CsCrSe2 (space group R-3m), (11-20) surface, 7.7 Å film; hybrid DFT (HSE06) (remark: doubtful: it includes the strain energy of another functional's geometry); surface formation energy: 0.3 J m⁻²
La2TaN3O (space group Immm), (100) surface, 9.9 Å film; DFT (PBEsol); surface formation energy: 1.3 J m⁻²
TaNbN2 (space group P-62m), (10-10) surface, 10.3 Å film; HSE12 (remark: doubtful: it includes the strain energy of another functional's geometry); surface formation energy: 3.6 J m⁻²
CaScCu2Ga2 (space group P-3m1), (11-20) surface, 8.6 Å film; PET-OMAD-S (machine-learned potential); surface formation energy: 1.4 J m⁻²